Computed values

When AlTi6Zn [P4/mmm] is calculated with r2SCAN, the formation energy is -0.2 eV per atom.

When K3NaPt2O6 [C2/m] is calculated with r2SCAN, the electrons per atom (filled shells, K 3p) is 5.9, the band centre from the valence band top (filled shells, K 3p) is -13.46 eV, the electrons per atom (filled shells, Pt 5d) is 7.7, the band centre from the valence band top (filled shells, Pt 5d) is -3.61 eV, the electrons per atom (filled shells, O 2p) is 5.0 and the band centre from the valence band top (filled shells, O 2p) is -3.16 eV.

We ran r2SCAN+rVV10 on Ca2Cl6LiNa [R3] and found that its mean electron effective mass is 0.49 electron masses.

When IrSi2Sr2 [C2/m] is calculated with r2SCAN, the electrons per atom (filled shells, Ir 5d) is 8.2, the band centre from the Fermi level (filled shells, Ir 5d) is -3.13 eV, the electrons per atom (filled shells, Si 3p) is 3.3 and the band centre from the Fermi level (filled shells, Si 3p) is -2.59 eV.

We ran r2SCAN on ZrAuZn2 [Cmcm] and found that its absorption of a small sphere in water (400 to 700 nm) is 15 μm²/μm³ and its absorption of a small sphere in water (700 to 1350 nm) is 5.1 μm²/μm³.

We ran r2SCAN on Al3PtSc6 [P21/m] and found that its magnetisation is 0.083 T and its spin polarisation at Fermi level is 8 %.

When Ga6Mn6Sc [Imm2] is calculated with r2SCAN, the nearest neighbours (Mn–Mn) is 2.52 Å, the nearest neighbours (Mn–Ga) is 2.57 Å and the nearest neighbours (Sc–Ga) is 2.87 Å.

When CInLa3 [Pm-3m] is calculated with r2SCAN, the nearest neighbours (La–C) is 2.63 Å and the nearest neighbours (La–In) is 3.71 Å.

When CH8N3O4PS [C2/c] is calculated with r2SCAN+rVV10 shifted to the HSE06 gap, the onset of direct absorption at 1 per μm is 5.28 eV, the computed onset above band gap is 0.38 eV, the onset of direct absorption at 10 per μm is 5.47 eV, the direct absorption at 589 nm is 0.00 per μm and the efficiency of an ideal solar cell 0.5 μm thick by direct absorption is 0.0 %.

We ran r2SCAN on LaZr9O20 [P1] and found that its net magnetic moment is 0.0 μB per atom.

When Er3Na4PrS8 [R-3m] is calculated with r2SCAN shifted to the HSE06 gap (remark: 4f levels left out), the onset of direct absorption at 1 per μm is 3.81 eV, the computed onset above band gap is 0.65 eV, the onset of direct absorption at 10 per μm is 3.98 eV, the direct absorption at 589 nm is 0.00 per μm and the efficiency of an ideal solar cell 0.5 μm thick by direct absorption is 0.9 %.

When NbNi3Pd2 [Cmmm] is calculated with r2SCAN, the mean Bader basin volume (Nb) is 12.2 Å³, the mean Bader basin volume (Ni) is 11.7 Å³ and the mean Bader basin volume (Pd) is 15.5 Å³.

When Bi7In12Mg [R-3] is calculated with r2SCAN+rVV10, the states at Fermi level with spin-orbit coupling is 0.37 per eV per atom.

We ran r2SCAN on Hf2Ru5GeB2 [P4/mbm] and found that its formation energy is -0.7 eV per atom.

When F7Li4Mn [P-1] is calculated with r2SCAN+U, the formation energy is -3.0 eV per atom.

When Ca2In2Zn [C2/m] is calculated with r2SCAN (remark: metallic, and in good metals electrons carry most of the heat), the bulk over shear modulus is 1.76, the longitudinal sound speed is 4.01 km/s, the transverse sound speed is 2.28 km/s, the mean sound speed is 2.54 km/s, the Debye temperature is 253 K and the minimum lattice thermal conductivity is 0.53 W/(m K).